Simulation summary

rigid-ion Morse (force field) predicts that K2NiF4-type Ca2SiO4 (space group I4/mmm) (ε_[110] = +0.8%, uniaxial) has a total energy per atom referenced to zero strain of 0.553 meV/atom and a uniaxial stress (tension positive) of 1.969 GPa. DFT (PBEsol) predicts that B5N2P2As (space group I-4m2) (ε_[001] = -1%, uniaxial) has a total energy per atom referenced to zero strain of 1.191 meV/atom and a uniaxial stress (tension positive) of -3.845 GPa. vdW-DF3-opt2 predicts that LiSb3O4Cl2 (space group Amm2) (+3% biaxial strain in the (100) plane) has a total energy per atom referenced to zero strain of 11.32 meV/atom and a mean in-plane normal stress in the tension-positive convention of 3.518 GPa. PET-MAD-S 1.6 (machine-learned potential) gives hexagonal WSi2 (space group P6222) (+1.6% uniaxial strain along [11-20], other dimensions held) a total energy per atom referenced to zero strain of 4.473 meV/atom and a uniaxial stress (tension positive) of 6.567 GPa. PET-MAD-S 1.6+D3(BJ) (machine-learned potential) predicts that ordered Sc0.25Ga0.25Al0.5N (space group P-42m) (+1.5% equibiaxial strain in (001)) has a total energy per atom referenced to zero strain of 3.457 meV/atom and a mean in-plane normal stress in the tension-positive convention of 3.128 GPa. r2SCAN meta-GGA gives La3CuSnSe7 (space group P6_3) (-4.5% strain along the [11-20] axis, no transverse cell relaxation) a total energy per atom referenced to zero strain of 16.79 meV/atom and a uniaxial stress (tension positive) of -4.622 GPa. DFT (PBEsol) predicts that Ca3AlGa2Si2NbO14 (space group C2) (+1% uniaxial strain along [100]) has a total energy per atom referenced to zero strain of 0.409 meV/atom and a uniaxial stress (tension positive) of 1.098 GPa. DFT (PBEsol) gives LiThNSe (space group R-3m) (+6.75% shear deformation between [11-20] and [1-100]) a total energy per atom referenced to zero strain of 11.37 meV/atom and a shear stress of 2.893 GPa. r2SCAN+D3(BJ) predicts that ordered Mg0.5Hg0.25Zn0.25Te (space group Pmm2) (+1.6% equibiaxial strain in (100)) has a total energy per atom referenced to zero strain of 3.777 meV/atom and a mean in-plane normal stress in the tension-positive convention of 1.169 GPa. r2SCAN+D3(BJ)-ATM gives Ba2CuO2F (space group R-3m) (+2% biaxial strain in the (0001) plane, other dimensions held) a total energy per atom referenced to zero strain of 7.177 meV/atom and a mean in-plane normal stress in the tension-positive convention of 2.588 GPa. PET-OMat-S (machine-learned potential) predicts that ZnAl4As4S (space group R3m) (+1.6% equibiaxial strain in (0001)) has a total energy per atom referenced to zero strain of 5.262 meV/atom and a mean in-plane normal stress in the tension-positive convention of 2.235 GPa. r2SCAN+rVV10 predicts that LaFBr2 (space group P63/mmc) (+1.5% uniaxial strain along [11-20]) has a total energy per atom referenced to zero strain of 1.370 meV/atom and a uniaxial stress (tension positive) of 1.085 GPa.